Computed values

With r2SCAN meta-GGA, we obtain for a Ti_V center (9-fold site) in intermetallic V₃Al (space group P4/mmm) (substituted fraction x = 1/24) a lattice constant a of 3.073 Å, a lattice constant c of 5.870 Å, a mean distance from the doped site to its 9 nearest neighbours of 2.676 Å and a change in volume per atom of 0.805 %. With HSE06 hybrid DFT, we obtain for S substituting for O (site 3 of 3) in CsNbP2O8 (space group C2/m) (1 in 24) a lattice constant a of 8.817 Å, a lattice constant b of 5.292 Å, a lattice constant c of 9.219 Å, a mean distance from the doped site to its nearest neighbour of 2.046 Å and a change in volume per atom of 2.758 %.